Computed values

crystal  symmetry  system  functional  remark  ε_s  experimental value
ceria (CeO2)  Fm-3m  +1% biaxial strain in the (001) plane  GGA-PBEsol  doubtful: the differences between the cells may be largely numerical noise or rounding  30  unstrained CeO2 (Fm-3m): static permittivity = 21.2
MgHfO3  #155  -  GGA-PBEsol  -  15  -
WMoSe4  #187  -1.6% equibiaxial strain in (0001)  PBE+D3(BJ)  -  14  -
Ba2YNbO6  #225  +2% equibiaxial strain in (111)  GGA-PBEsol  doubtful  114  unstrained Ba2YNbO6 (Fm-3m): static permittivity = 29 (ceramic, 300 K, at 4.9 GHz)
K2NaCl3  #164  +2.4% equibiaxial strain in (0001)  GGA-PBE  -  7  -
AlBN2  P3m1  -2.4% biaxial strain in the (0001) plane  GGA-PBEsol  -  10  -
Ba2ZrSnO6  #225  +2.4% shear deformation between [001] and [110]  GGA-PBEsol  -  29  -
Al2AsP  #156  (10-10) biaxial strain, ε_∥ = +3%, ε_⊥ = 0  GGA-PBE  -  12  -
LiSbF6  #148  -  GGA-PBEsol  -  5  -
α-quartz SiO2  #154  under an applied pressure of 1.5 GPa  DFT-LDA  -  5  SiO2 (hexagonal, P3121) at ambient pressure: static permittivity = 4.5 (at 1 MHz)
zinc-blende AlP  #216  under an applied pressure of 1.5 GPa  RPBE+D3  -  10  AlP (zincblende, F-43m) at ambient pressure: static permittivity = 9.9
KAlF4  #119  +1.5% shear deformation between [100] and [001]  GGA-PBE  -  6  -